Calculated properties

Calculations on a metal-ferroelectric-metal stack of (001)-oriented P4mm PbTiO<sub>3</sub> and Au(001) electrodes at zero bias (17 cation planes thick, ending in TiO2, fcc Au strained to fit the film, abrupt single-domain model, at the interface that the polarization points toward) with r2SCAN+rVV10 (remark: not checked against measurements; the electrode is strained by up to 5.7%) yield a density of atomic contacts across the interface between film-side Ti and electrode-side Au of 26.6 per nm², a d<sub>min</sub>(Ti_film–Au_electrode) of 3.10 Å and an average Ti(film)–Au(electrode) contact distance of 3.10 Å.